Calculated properties

Compound & Symmetry & Method & Computed band gap [eV] \\
\hline
GaSeBr & Pmn2$_1$ & HSE06+D3 & 3.32 \\
La$_2$NIBr$_2$ & Ima2 & r2SCAN & 3.38 \\
ordered HfSe$_{0.4}$S$_{2.6}$ & P2$_1$/m & HSE06+D3 & 1.80 \\
PbLaSe & P4/nmm & r2SCAN & 0.00 \\
Li$_2$TiBr$_6$ & P-31m & HSE06 & 2.18 \\
cubic perovskite KPaO$_3$ & - & HSE06 & 5.03 \\
CaMgMo2O8 & P-3m1 & HSE06 & 5.59 \\
LaAgCdP$_2$ & P3m1 & HSE06 & 1.17 \\